crystal & space group & method & valence-band separation E$_{v1}$ − E$_{v2}$ [eV] \\
\hline
AcHAt2 & R3m & r2SCAN+rVV10 & 0.05 \\
Sn2TeBr2 & R-3m & r2SCAN+rVV10 & 1.05 \\
C$_{14}$H$_{12}$N$_{2}$NiO$_{2}$ & P2$_{1}$/c & r2SCAN+rVV10 & 0.00 \\
Ba3Sb2S7 & C2/c & r2SCAN+rVV10 & 0.00 \\
Rb3Tl2InCl6 & C2/m & r2SCAN+rVV10 & 0.69 \\
Tl$_{3}$LiCl$_{6}$ & P2$_{1}$/c & r2SCAN+rVV10 & 0.00 \\
Na2ZnSe2 & Ibam & r2SCAN & 0.00 \\
SnKCsF$_{6}$ & P312 & r2SCAN & 0.00 \\
PdSBrCl & P$\bar{1}$ & r2SCAN+rVV10 & 0.01 \\
SnLiF$_{5}$ & C2/c & r2SCAN & 0.00 \\
Bi$_{2}$Au$_{3}$K$_{3}$ & R$\bar{3}$m & r2SCAN+rVV10 & 0.00 \\
Nd$_{2}$LiRbS$_{4}$ & Cmcm & r2SCAN+rVV10 & 0.00 \\
MgZn$_{3}$C$_{4}$O$_{12}$ & R$\bar{3}$ & r2SCAN & 0.03 \\
CdK$_{2}$RbCl$_{5}$ & Immm & r2SCAN+rVV10 & 0.11 \\
LiNbO3-type ZnSnO3 & R3c & r2SCAN & 0.00 \\
Pb$_{2}$GeSe$_{4}$O$_{12}$ & P2$_{1}$/c & r2SCAN & 0.00 \\
SnCaSe$_{3}$ & R$\bar{3}$ & r2SCAN+rVV10 & 0.00 \\
CsPaOSe2 & P21/m & r2SCAN+rVV10 & 0.06 \\
Ga$_{16}$Sr$_{8}$S$_{31}$ & P1 & r2SCAN & 0.65 \\
Sn2GeI6 & P-31m & r2SCAN+rVV10 & 0.01 \\
C10H12AgN7O3 & P-1 & r2SCAN+rVV10 & 0.07 \\
ScPtF$_{7}$ & P2$_{1}$/c & r2SCAN & 0.00 \\
Sc2O3 & R-3c & r2SCAN & 0.00 \\
ZnBaSbF$_{7}$ & P2$_{1}$/c & r2SCAN & 0.00 \\
LiGeTe$_{2}$ & P$\bar{1}$ & r2SCAN+rVV10 & 0.03 \\
PdRaCl$_{6}$ & R$\bar{3}$m & r2SCAN+rVV10 & 0.46 \\
Sr2Bi2O5 & Ima2 & r2SCAN & 0.94 \\
Y$_{3}$Sc$_{2}$Ga$_{3}$O$_{12}$ (YSGG) & Ia$\bar{3}$d & r2SCAN & 0.00 \\
In$_{4}$B$_{6}$O$_{15}$ & R3 & r2SCAN & 0.25 \\
CaSe$_{2}$O$_{6}$ & P2$_{1}$/c & r2SCAN & 0.00 \\
cubic PbHfO3 & Pm-3m & r2SCAN & 0.00 \\
CaO$_{2}$ (calcium peroxide) & Immm & r2SCAN & 0.82 \\